Simulation summary

At the Boltzmann equation in PET-MAD, on a structure that the potential relaxed and DFT didn't level, TlSrMg<sub>2</sub>CdV<sub>3</sub>O<sub>12</sub> (C2/c, monoclinic) (temperature: 300) shows an off-diagonal share of the lattice thermal conductivity at 300 K in an MLIP-based BTE calculation of 44.91 %, a relative weight of the four-phonon channel in the scattering of phonons that carry heat, from MLIP-based Boltzmann transport at 300 K of 13.0 %, a cutoff MFP giving half of the total lattice thermal conductivity at 300 K by the BTE with a machine-learned force field of 3.4 nm, a κ<sub>L</sub> along a at 300 K (MLIP, BTE) of 1.17 W m-1 K-1, a κ<sub>ph</sub>,b (300 K, MLIP + BTE) of 1.02 W m-1 K-1 and a lattice thermal conductivity along [001] at 300 K obtained by solving the BTE with MLIP force constants of 1.49 W m-1 K-1.
At the Boltzmann equation in PET-MAD, on a structure that the potential relaxed and DFT didn't level, Zn2HfTiN4 (Pc) (temperature: 300) shows an off-diagonal share of the lattice thermal conductivity at 300 K in an MLIP-based BTE calculation of 0.83 %, a relative weight of the four-phonon channel in the scattering of phonons that carry heat, from MLIP-based Boltzmann transport at 300 K of 4.8 %, a cutoff MFP giving half of the total lattice thermal conductivity at 300 K by the BTE with a machine-learned force field of 180.4 nm, a κ<sub>L</sub> along a at 300 K (MLIP, BTE) of 20.64 W m-1 K-1, a κ<sub>ph</sub>,b (300 K, MLIP + BTE) of 20.33 W m-1 K-1 and a lattice thermal conductivity along [001] at 300 K obtained by solving the BTE with MLIP force constants of 18.17 W m-1 K-1.
At the r2SCAN meta-GGA level, WRuSi (112) (Pnma, orthorhombic) shows a work function Φ of 4.7 eV.
According to Boltzmann equation in r²SCAN, PtIr<sub>2</sub>OsP<sub>4</sub>Te<sub>4</sub> (P1, triclinic) (temperature: 300) has a lattice thermal conductivity (κ<sub>xx</sub> + κ<sub>yy</sub> + κ<sub>zz</sub>)/3 at 300 K in r2SCAN of 23.3 W m-1 K-1, a lattice contribution to the thermal conductivity along the least conducting axis at 300 K, calculated by solving the BTE with the r²SCAN functional of 21.00 W m-1 K-1, a max-to-min anisotropy ratio of the phonon thermal conductivity at 300 K from r²SCAN BTE calculations of 1.18, a mean ratio of phonon line width to phonon frequency at 300 K (DFT-BTE, r2SCAN) of 0.22 % and a coherence fraction κ<sub>C</sub>/(κ<sub>P</sub> + κ<sub>C</sub>) at 300 K from r2SCAN BTE calculations of 0.16 %.
According to r2SCAN meta-GGA, Cu<sub>9</sub>Zn<sub>2</sub>Si<sub>2</sub> (I-43m, cubic) has a density ρ of 8.08 g/cc, an E<sub>hull</sub> (compound itself excluded from the hull) of 65 meV atom⁻¹, an E<sub>coh</sub> of 3.67 eV atom⁻¹ and a Fermi-level density of states of 0.16 per eV per atom.
According to r²SCAN+rVV10, the (100) surface of Cs2Ge2Te5 (C2/c) has a surface energy of 0.2 J/m2.
According to r²SCAN+rVV10, Sr3PbSeS3 (Pm-3m) has a density ρ of 4.82 g/cc, an E<sub>hull</sub> (compound itself excluded from the hull) of 31 meV atom⁻¹ and an E<sub>coh</sub> of 4.61 eV atom⁻¹.
At the r2SCAN meta-GGA level, CaZn2OS2 (P3m1) shows a volume per atom of 18 Å3/atom.
At the r2SCAN meta-GGA level, ScSbO<sub>4</sub> (P2/c, monoclinic) shows a formation energy of -2.6 eV atom⁻¹.
According to HSE06 hybrid DFT, Cu<sub>3</sub>Mg<sub>2</sub>TaO<sub>6</sub> (C2/m, monoclinic) has a calculated direct gap E<sub>g</sub>^dir of 3.06 eV.
According to r²SCAN+rVV10, C15 TaV<sub>2</sub> (111) has a surface energy of 3.2 J/m2.
At the r2SCAN meta-GGA level, RbInSn<sub>3</sub>Ge<sub>2</sub> (Cmc2<sub>1</sub>, orthorhombic) shows a volume per atom of 30 Å3/atom.
According to r²SCAN, from the optical spectrum, BaTa3O8 (Cmmm) has a plasma frequency of the conduction electrons of 2.39 eV.
At the GW (G0W0@r²SCAN) level, ZnSiS<sub>3</sub> (P4<sub>2</sub>/mnm, tetragonal) (start: r²SCAN) shows a calculated E<sub>gap</sub> of 4.8 eV.
At the HSE06+D3 level, SiAsTe (Pnna, orthorhombic) shows a net magnetic moment μ of 0.0 μB/atom.
According to r2SCAN meta-GGA, HfTa4WN6 (P3) has a bulk modulus of 319 GPa.
At the HSE06 hybrid DFT level, Hf<sub>3</sub>OS<sub>5</sub> (Cm, monoclinic) (carriers: electrons) shows a smallest principal electron effective mass (HSE06) of 0.26 m₀, a largest principal electron effective mass (HSE06) of 6.73 m₀, an assured HSE06 electron DOS effective mass of 1.46 m₀, a HSE06 conduction-band complexity factor of 3.3, an assured electron Fermi-surface complexity factor N<sub>v</sub>*K* at the HSE06 level of 3.2 and a minimum same-k energy spacing from the lowest conduction band to the next near the conduction band minimum in HSE06 of 0.46 eV.
According to r²SCAN+rVV10, beta-Bi<sub>2</sub>O<sub>3</sub> (100) has a surface energy of 0.6 J/m2.
According to r2SCAN meta-GGA, SmNiB<sub>4</sub> (111) (I4/mmm, tetragonal) (spin-unpolarized) has a work function Φ of 4.0 eV.
According to r2SCAN meta-GGA, Zn<sub>4</sub>Be<sub>13</sub>S<sub>16</sub> (C2, monoclinic) (temperature: 300) has an isotopically pure average lattice thermal conductivity at 300 K (r2SCAN, BTE) of 20.52 W m-1 K-1, a 4ph scattering rate Γ<sub>4ph</sub> normalised by the total rate for heat-carrying modes at 300 K (BTE with r2SCAN force constants) of 9.0 % and a mean free path above which phonons carry half of the heat at 300 K (Boltzmann transport, r²SCAN) of 40.1 nm.
At the r2SCAN meta-GGA level, NaZnSnSb (100) (P2<sub>1</sub>, monoclinic) shows an ionisation energy of 4.1 eV.
According to r2SCAN meta-GGA, GeC<sub>3</sub>Cl (R32, rhombohedral) has a calculated E<sub>gap</sub> of 0.0 eV.
In experiments on PdO2 (rutile, P42/mnm), the density is 7.44 g/cm³ (powder, pycnometric). According to r2SCAN meta-GGA, PdO<sub>2</sub> (R-3m, rhombohedral) has a density ρ of 5.48 g/cc, an E<sub>hull</sub> (compound itself excluded from the hull) of 32 meV atom⁻¹ and an E<sub>coh</sub> of 3.68 eV atom⁻¹.
At the r2SCAN meta-GGA level, Cs2AgSbTe4 (Fddd) shows a volume per atom of 42 Å3/atom.
According to r2SCAN meta-GGA, cubic MgO<sub>2</sub> (100) has an ionisation energy of 5.9 eV.
At the HSE06 hybrid DFT level, Be3SeS2 (Imm2) shows a formation energy of -1.1 eV atom⁻¹.
According to r²SCAN's bands fitted to HSE06's (with spin-orbit coupling), ZnInSbTe (Pca2<sub>1</sub>, orthorhombic) (temperature: 600, bands: hse06, carriers: holes, doping: 19) has a SOC-included HSE06 gap of the input bands of 0.93 eV.
According to r2SCAN meta-GGA, Mg<sub>13</sub>GeO<sub>12</sub> (R-3m, rhombohedral) has an optical transmission window width above the lowest-energy plasmon of 0.05 eV, a width of the photon-energy interval showing hyperbolic behaviour of 1.32 eV, a C* (CIE L*C*h) of 37, a L* colour parameter of 54, a color coordinate a* of 8 and a CIELAB b* of 37.
At the r²SCAN with the gap of G0W0@r²SCAN, with independent particles level, TiOsIrAl (F-43m) (gap: G0W0, wavelength: 365, period: 100, width: 30, height: 150) shows a film refractive index at 365 nm of 4.67 and a thin-film extinction coefficient (k) at λ = 365 nm of 3.39.
According to Meep, on r²SCAN, TiMo<sub>3</sub>N<sub>4</sub> (Fmm2, orthorhombic) has an extinction ratio of the wire-grid polariser at a wavelength of 365 nm of 65.0 dB and a WGP transmittance at 365 nm of 58 %.
At the r²SCAN+rVV10 level, Hg3CdTe4 (P-43m) shows a formation energy of -0.2 eV atom⁻¹.
According to r²SCAN with independent particles and G0W0's gap, at 589 nm, GeSi<sub>2</sub>O<sub>6</sub> (C2, monoclinic) (gap: G0W0, wavelength: 589, thickness: 500) has an index of refraction at λ = 589 nm (if hν is below the direct bandgap) of 1.53 and a Δn at 589 nm (for hν < direct E<sub>g</sub>) of 0.008.